Calculated properties

Q: What does rev-vdW-DF2 with HSE06 band edges give for Ru on the Ge site (Ru_Ge) in ordered Ge₀.₂₅Si₀.₇₅ [#115] (an ordered alloy, with the pure elements as reservoirs) (remark: not checked against measurements)?
A: The formation energy with Fermi level in mid gap is 0.87 eV and the most stable charge with Fermi level in mid gap is 0.00 e.

Q: What does HSE06 hybrid DFT give for Cr in an interstitial position (Crᵢ) in Si (with the pure elements as reservoirs) (remark: a lower state may be missing; a hybrid suits this metal reservoir poorly; not checked against measurements)?
A: The formation energy with Fermi level in mid gap is 1.45 eV, the most stable charge with Fermi level in mid gap is 1 e, the formation energy with Fermi level at valence band top (charge +1) is 0.88 eV and the formation energy with Fermi level at valence band top (charge 0) is 1.91 eV.

Q: What does HSE06 hybrid DFT give for In on Mo's site in 2H-MoS2 [P63/mmc] (with the pure elements as reservoirs) (remark: a lower state may be missing; a hybrid suits this metal reservoir poorly; not checked against measurements)?
A: The formation energy with Fermi level in mid gap is 5.17 eV, the most stable charge with Fermi level in mid gap is -1 e, the formation energy with Fermi level at valence band top (charge 0) is 5.47 eV and the formation energy with Fermi level at valence band top (charge -1) is 5.89 eV.

Q: What does r2SCAN with HSE06 band edges give for Br on the O site (Br_O) in MgO (with the pure elements as reservoirs) (remark: not converged with the cell's size; not checked against measurements)?
A: The formation energy with Fermi level in mid gap is 7.04 eV and the most stable charge with Fermi level in mid gap is 1 e.